Simulation summary

Within r²SCAN, an H atom (neighbours Ga at 1.83 Å (which has 5 O), In at 1.88 Å (4 O); nearest O at 2.54 and 2.57 Å) at interstitial H (charge -1; as H on metal; nearest metals Ga at 1.8 Å, In at 1.9 Å, Ga at 2.7 Å, Zn at 3.0 Å and In at 3.1 Å) in amorphous-phase InGaZnO4 (remark: such values missed their lab check, which had only other elements; a learned potential made the glass; usually not the lowest form at this charge) is found to have a quadrupole coupling C_Q of ²H of 0.055 MHz and a field-gradient asymmetry η of 0.29.
Within r²SCAN, an H atom (of a hydroxyl; nearest O at 0.992 and 1.74 Å; its O has Ga at 1.95 Å (which has 4 O), Zn at 2.08 Å (4 O), Zn at 2.10 Å (5 O)) at interstitial H (charge -1; as a hydroxyl; nearest metals Ga at 2.3 Å, Ga at 2.4 Å, Zn at 2.6 Å, Zn at 2.6 Å and Zn at 2.6 Å) in amorphous oxide with a metal composition of In:Ga:Zn = 2:1:1 (remark: such values missed their lab check, which had only other elements; a learned potential made the glass; it may ionize in a larger cell; metals trap two of the electrons, and in HSE06 such forms are almost never as stable as charge +1) is found to have a quadrupole coupling C_Q of ²H of 0.209 MHz and a field-gradient asymmetry η of 0.09.
An H atom (of a hydroxyl; nearest O at 0.983 and 1.78 Å; its O has Ga at 1.83 Å (which has 4 O), Ga at 2.07 Å (5 O)) at interstitial H (charge +1; as a hydroxyl; nearest metals Ga at 2.3 Å, Ga at 2.6 Å, Ga at 2.6 Å, Ga at 2.7 Å and Ga at 2.9 Å) in amorphous indium gallium oxide with an atomic In:Ga ratio of 1:5 was studied in HSE06 on r2SCAN geometries (remark: such values missed their lab check, which had only other elements; a learned potential made the glass), where its quadrupole coupling C_Q of ²H equals 0.234 MHz and its field-gradient asymmetry η equals 0.12.
Within HSE06 on r2SCAN geometries, an H atom (neighbours Zn at 1.91 Å (which has 3 O), In at 1.94 Å (5 O); nearest O at 2.63 and 2.66 Å) at an O vacancy holding one H (charge +1; as H on metal; the missing O was bonded to 3 In and 1 Zn; nearest metals Zn at 2.0 Å, In at 2.2 Å, In at 2.5 Å, In at 2.5 Å and In at 3.6 Å) in amorphous oxide with a metal composition of In:Ga:Zn = 3:1:2 (remark: such values missed their lab check, which had only other elements; a learned potential made the glass) is found to have a quadrupole coupling C_Q of ²H of 0.042 MHz and a field-gradient asymmetry η of 0.13.
Within LAK on r2SCAN geometries, an H atom (neighbours Zn at 1.64 Å (which has 3 O), Zn at 1.70 Å (4 O); nearest O at 2.65 and 2.77 Å) at interstitial H (charge -1; as H on metal; nearest metals Zn at 1.6 Å, Zn at 1.7 Å, Zn at 2.9 Å, Ga at 3.0 Å and Zn at 3.2 Å) in amorphous gallium zinc oxide with an atomic Ga:Zn ratio of 1:2 (remark: such values missed their lab check, which had only other elements; a learned potential made the glass; usually not the lowest form at this charge) is found to have a quadrupole coupling C_Q of ²H of 0.064 MHz and a field-gradient asymmetry η of 0.31.
Within LAK on r2SCAN geometries, an H atom (neighbours In at 1.89 Å (which has 5 O), In at 2.24 Å (4 O); nearest O at 2.71 and 2.80 Å) at an O vacancy holding two H (charge +2; as one H on metal and a hydroxyl; the missing O was bonded to 2 In, 1 Ga and 1 Zn; nearest metals In at 2.1 Å, Zn at 2.2 Å, In at 2.2 Å, Ga at 2.4 Å and Ga at 3.7 Å) in amorphous oxide with a metal composition of In:Ga:Zn = 10:1:1 (remark: such values missed their lab check, which had only other elements; a learned potential made the glass) is found to have a quadrupole coupling C_Q of ²H of 0.033 MHz and a field-gradient asymmetry η of 0.49.
Within LAK on r2SCAN geometries, an H atom (neighbours In at 1.86 Å (which has 5 O), In at 1.89 Å (5 O); nearest O at 2.33 and 2.45 Å) at an O vacancy holding one H (charge -1; as H on metal; the missing O was bonded to 3 In and 1 Ga; nearest metals In at 1.6 Å, In at 1.7 Å, In at 2.5 Å, In at 3.3 Å and In at 3.4 Å) in amorphous In-Ga-Zn oxide (In:Ga:Zn = 4:1:1) (remark: such values missed their lab check, which had only other elements; a learned potential made the glass; it may ionize in a larger cell; metals trap two of the electrons, and in HSE06 such forms are almost never as stable as charge +1) is found to have a quadrupole coupling C_Q of ²H of 0.053 MHz and a field-gradient asymmetry η of 0.57.
Within HSE06 on r2SCAN geometries, an H atom (neighbours In at 1.92 Å (which has 4 O), In at 2.02 Å (5 O); nearest O at 2.69 and 2.95 Å) at an O vacancy holding one H (charge +1; as H on metal; the missing O was bonded to 3 In and 1 Ga; nearest metals In at 2.1 Å, In at 2.4 Å, In at 2.5 Å, Ga at 3.2 Å and Ga at 3.4 Å) in amorphous indium gallium oxide with an atomic In:Ga ratio of 3:1 (remark: such values missed their lab check, which had only other elements; a learned potential made the glass; includes a lasting rearrangement of the glass; the sign means little, as η is near 1) is found to have a quadrupole coupling C_Q of ²H of -0.032 MHz and a field-gradient asymmetry η of 0.89.
An H atom (of a hydroxyl; nearest O at 0.970 and 2.25 Å; its O has Zn at 1.97 Å (which has 4 O), In at 2.14 Å (5 O)) at interstitial H (charge +1; as a hydroxyl; nearest metals Zn at 2.5 Å, Zn at 2.5 Å, In at 2.7 Å, Ga at 2.9 Å and Zn at 3.0 Å) in amorphous oxide with a metal composition of In:Ga:Zn = 1:3:6 was studied in r²SCAN (remark: such values missed their lab check, which had only other elements; a learned potential made the glass; the structure isn't a minimum in HSE06), where its quadrupole coupling C_Q of ²H equals 0.286 MHz and its field-gradient asymmetry η equals 0.09.
An H atom (neighbours Ga at 1.57 Å (which has 3 O), Zn at 2.10 Å (3 O); nearest O at 2.36 and 2.58 Å) at an O vacancy holding two H (charge 0; as two H on metals; the missing O was bonded to 1 In, 1 Ga and 2 Zn; nearest metals In at 1.9 Å, Zn at 2.4 Å, Zn at 2.4 Å, Ga at 2.7 Å and Zn at 3.4 Å) in amorphous In-Ga-Zn oxide (In:Ga:Zn = 1:1:2) was studied in LAK on r2SCAN geometries (remark: such values missed their lab check, which had only other elements; a learned potential made the glass; includes a lasting rearrangement of the glass), where its quadrupole coupling C_Q of ²H equals 0.070 MHz and its field-gradient asymmetry η equals 0.15.
Within HSE06 on r2SCAN geometries, an H atom (neighbours Zn at 1.63 Å (which has 3 O), Zn at 1.95 Å (3 O); nearest O at 2.60 and 2.63 Å) at an O vacancy holding two H (charge 0; as two H on metals; the missing O was bonded to 1 In and 3 Zn; nearest metals Zn at 1.9 Å, Zn at 2.1 Å, Zn at 2.3 Å, In at 2.6 Å and Zn at 3.1 Å) in amorphous In-Ga-Zn oxide (In:Ga:Zn = 1:1:4) (remark: such values missed their lab check, which had only other elements; a learned potential made the glass) is found to have a quadrupole coupling C_Q of ²H of 0.047 MHz and a field-gradient asymmetry η of 0.54.
An H atom (neighbours Zn at 1.66 Å (which has 3 O), Zn at 1.67 Å (3 O); nearest O at 2.29 and 2.61 Å) at interstitial H (charge -1; as H on metal; nearest metals Zn at 1.7 Å, Zn at 1.7 Å, In at 2.7 Å, In at 3.0 Å and Zn at 3.0 Å) in amorphous indium zinc oxide with an atomic In:Zn ratio of 1:5 was studied in r²SCAN (remark: such values missed their lab check, which had only other elements; a learned potential made the glass; usually not the lowest form at this charge), where its quadrupole coupling C_Q of ²H equals 0.066 MHz and its field-gradient asymmetry η equals 0.45.
An H atom (of a hydroxyl; nearest O at 0.985 and 1.95 Å; its O has Ga at 2.02 Å (which has 5 O), Ga at 2.06 Å (5 O), Zn at 2.06 Å (5 O)) at interstitial H (charge +1; as a hydroxyl; nearest metals Ga at 2.6 Å, Zn at 2.6 Å, Ga at 2.6 Å, Ga at 2.9 Å and Ga at 3.3 Å) in amorphous oxide with a metal composition of In:Ga:Zn = 2:3:1 was studied in LAK on r2SCAN geometries (remark: such values missed their lab check, which had only other elements; a learned potential made the glass), where its quadrupole coupling C_Q of ²H equals 0.236 MHz and its field-gradient asymmetry η equals 0.02.
An H atom (neighbours In at 1.77 Å (which has 4 O), In at 1.86 Å (4 O); nearest O at 2.50 and 2.83 Å; H at 2.21 Å) at an O vacancy holding two H (charge 0; as two H on metals; the missing O was bonded to 3 In; nearest metals In at 2.0 Å, In at 2.2 Å, In at 2.3 Å, Ga at 3.0 Å and Zn at 3.1 Å) in amorphous oxide with a metal composition of In:Ga:Zn = 4:2:3 was studied in r²SCAN (remark: such values missed their lab check, which had only other elements; a learned potential made the glass), where its quadrupole coupling C_Q of ²H equals 0.093 MHz and its field-gradient asymmetry η equals 0.07.
An H atom (of a hydroxyl; nearest O at 1.025 and 1.43 Å; its O has Ga at 1.81 Å (which has 4 O), In at 2.09 Å (5 O)) at an O vacancy holding two H (charge +2; as one H on metal and a hydroxyl; the missing O was bonded to 1 Ga and 3 Zn; nearest metals Zn at 1.8 Å, Zn at 1.9 Å, Zn at 2.1 Å, Ga at 2.4 Å and In at 3.4 Å) in amorphous oxide with a metal composition of In:Ga:Zn = 1:2:1 was studied in LAK on r2SCAN geometries (remark: such values missed their lab check, which had only other elements; a learned potential made the glass), where its quadrupole coupling C_Q of ²H equals 0.132 MHz and its field-gradient asymmetry η equals 0.15.
Within HSE06 on r2SCAN geometries, an H atom (neighbours Zn at 1.68 Å (which has 3 O), Zn at 1.75 Å (3 O); nearest O at 2.79 and 2.90 Å) at an O vacancy holding one H (charge +1; as H on metal; the missing O was bonded to 2 Ga and 2 Zn; nearest metals Zn at 1.6 Å, Zn at 1.9 Å, Ga at 3.1 Å, Zn at 3.1 Å and Ga at 3.2 Å) in amorphous gallium zinc oxide with an atomic Ga:Zn ratio of 1:1 (remark: such values missed their lab check, which had only other elements; a learned potential made the glass; includes a lasting rearrangement of the glass) is found to have a quadrupole coupling C_Q of ²H of 0.056 MHz and a field-gradient asymmetry η of 0.49.